Calculated properties

When one Au adatom on free-standing monolayer h-BN with a four-atom hole (one N and its three neighbours) whose 6 rim atoms are replaced by O is calculated with rev-vdW-DF2 on r2SCAN+rVV10 geometries (remark: not checked against measurements), the activation energy for penetration of the sheet from the site where it lands is 1.15 eV.
We ran rev-vdW-DF2 on r2SCAN+rVV10 geometries on single Mg atom on suspended single-layer 1H-MoSe2 with one V_Se in the top face (remark: not checked against measurements; assumes that the spin changes freely) and found that its out-of-plane diffusion barrier across the sheet from the top side, from the landing site is 4.22 eV and its Ea for penetration of the sheet from below, from the landing site is 3.11 eV.